Computed values

Calculations on the orthorhombic Bi3NaO4Br2(1 1 0) surface [No. 38] (5.9 Å film) with PBEsol yield an EA of 2.75 eV. With HSE06, we obtain for a (010) thin film of Sn2SrSe3 (about 11 Å thick (on the ordered crystal's own axes)) an EA of 3.40 eV. Calculations on the trigonal ZnCdBeTe3(11-20) surface [No. 156] (6.4 Å film) with PBEsol yield an EA of 3.93 eV. With PBEsol+D3(BJ), we obtain for the (001) surface of CuP2 [P21/c] (13.7 Å film) an EA of 5.20 eV. Calculations on the monoclinic Cd5S3Se2(0 1 0) surface [No. 8] (4.2 Å film) with PBEsol yield an EA of 3.85 eV. Calculations on the monoclinic CdMgS2(0 1 0) surface [No. 8] (10.2 Å film) with TASK yield an EA of 2.53 eV. With MS1, we obtain for the orthorhombic dicopper tin trisulfide(1 0 0) surface [No. 36] (11.4 Å film) an EA of 4.44 eV. With rVV10, we obtain for a 2D form of monoclinic TeSe2 [No. 12] (1 layer) an EA of 4.10 eV.